Calculated properties

formula & symmetry & functional & net magnetic moment [μB/atom] \\
\hline
Al4GaNi3Si & #156 & DFT-r2SCAN & 0.00 \\
ZnBa2TeO6 & #166 & r²SCAN+rVV10 & 0.00 \\